Formula & Space group & Case & Method & Remark & Result \\
\hline
the gas-phase ion-pair formation e⁻ + RuH2F2 → RuHF2⁺ + H⁻ + e⁻ & - & - & PBE0-D3(BJ)//ωB97X-D3(BJ) & not checked against measurements & thermochemical onset at 0 K 12.27 eV \\
amorphous phase of In-Ga-Zn-O with 3:1:2 cation stoichiometry & - & In atom (bonded to 6 O; 3.16 Å from the defect) at interstitial H (charge -1; as H on metal; nearest metals Zn at 1.6 Å, In at 2.1 Å, Zn at 2.6 Å, Zn at 2.7 Å and Zn at 3.1 Å) & r2SCAN meta-GGA & such values missed their lab check, which had only other elements; a learned potential made the glass; usually not the lowest form at this charge & ¹¹⁵In NQCC (C_Q) -356 MHz; asymmetry parameter η of the electric field gradient tensor 0.21 \\
bare W(110) & - & reaction Ru(tmm)(CO)3 → C7H5O3Ru* + H* (by C-H scission; Ru(tmm)(CO)3 = tricarbonyl(trimethylenemethane)ruthenium) at a full inhibitor layer of 3-hexyne (bound by hexyne → C6H9* + ½ H2; 3.4 per nm²), less one molecule per cell,, 1.48 nm² cell, gas at 10 Pa & transition-state theory on r2SCAN+rVV10 & not checked against measurements; assumes that the H is carried off; with estimated vibrations & common logarithm of the net per-site reaction rate in s⁻¹ at 150 °C, competition from other reactions ignored 2.5; common logarithm of the net per-site reaction rate in s⁻¹ at 250 °C, competition from other reactions ignored 1.4; common logarithm of the net per-site reaction rate in s⁻¹ at 350 °C, competition from other reactions ignored 0.7 \\
MoO2Br2 adsorbed on Mo/N-terminated β-Mo2N(001) & - & - & rev-vdW-DF2 & - & change in zero-point energy upon adsorption 0.03 eV; net Bader charge of the adsorbate -1.50 e; ΔWF on adsorption, 1.08 nm² per adsorbate 0.50 eV; ω$_{max}$ of the adsorbate (harmonic) 697 cm⁻¹ \\
the reaction CH3OH* → CH3O* + H* on Si-terminated CoSi2(111) & - & - & optB88-vdW//rev-vdW-DF2 & not checked against measurements & reaction energy relative to isolated adsorbed species, without coadsorbate interactions -0.70 eV \\
Mo on Ti's site in amorphous TiB2 & - & mean over sites & r2SCAN meta-GGA & not checked against measurements; a learned potential made the glass & substitution energy with bulk Mo and bulk Ti as reference states 1.08 eV \\
amorphous HfO$_2$ with 6.7 OH/nm² & - & reaction AcOH → OAc* + H* (by O-H scission; AcOH = acetic acid), 1.19 nm² cell & r2SCAN+rVV10 & one patch of a glass that a learned potential made; other bonds change too & H–O bond length of the newly formed bond in the product 0.98 angstrom; O–Hf bond length of the newly formed bond in the product 2.26 angstrom \\
Sc,Nb co-doped antipolar orthorhombic Pbca HfO$_2$ with 3.12% Sc and 3.12% Nb on the cation sites & - & stress-free, one quasi-random Hf30ScNbO64 cell & r2SCAN+rVV10 & - & average volume per cation 32.78 Å3 \\
gaseous tris(dimethylamino)silane (SiH(NMe2)3) & - & Si atom (bonded to H and 3 N), isolated molecule & r2SCAN ΔSCF on r2SCAN+rVV10 geometries & - & E$_B$(Si 2p3/2) (E$_{vac}$ = 0, calibrated to one experimental line) 106.16 eV; Si 2p3/2 BE shift from Si with 4 bonded H neighbors in SiH$_4$ vapor -0.94 eV; initial-state contribution to the silicon 2p3/2 chemical shift from silicon with 4 bonded hydrogen neighbours in SiH$_4$ vapour -0.31 eV; final-state component ΔE$_{final}$ of the Si 2p3/2 shift from Si bonded to 4 H in SiH$_4$ gas -0.63 eV \\
InGaZnO$_4$ & P2/m & defect pair of H in an interstitial position and a N substitutional on O (H$_{i}$–N$_{O}$), Ga and Zn ordered in rows, charge 0, Cs symmetry, local vibrational mode: the 2nd highest of 3, a bend or wag of H across its bond to N & r2SCAN meta-GGA & - & fraction of the mode's kinetic energy localized on the defect's H atom 0.92; fraction of the mode's kinetic energy localized on the defect's N atom 0.07 \\
Ni2Si & Pnma & interstitial O, most stable site, O next to 2 Si and 4 Ni, O taken from H2O with release of H2 & r2SCAN+rVV10 on rescaled r2SCAN geometries & not checked against measurements & E$_{sol}$ (no ZPE) 2.47 eV; ZPE-corrected solution energy (ZPE from r2SCAN) 2.24 eV \\
the aqueous cleavage of the Si-Si bond of SiH(OSiH3)(SiH3)-SiH3 (a cluster model of silicon's native oxide) by HF & - & 3 further explicit waters, etchant at 1 mol/L, associative path & DLPNO-CCSD(T)/CBS//B3LYP-D4 plus ωB97M-V/SMD solvation & this method missed its lab check & G(reactant complex) − G(separated reactants) at 25 °C 33.2 kJ mol⁻¹; free energy of activation from the separated reactants to the first transition state at 25 °C (Si–F bond formation with 2 hydrogen transfers) 70.9 kJ mol⁻¹; Gibbs free energy of the intermediate (adduct) relative to the separated reactants at 25 °C 58.1 kJ mol⁻¹; TS2 free energy relative to the sum of the isolated reactants (Si-Si breaking, transfer of 2 H, T = 25 °C) 104.8 kJ mol⁻¹; ΔG$_{PC}$ relative to isolated reactants (T = 25 °C) -76.2 kJ mol⁻¹ \\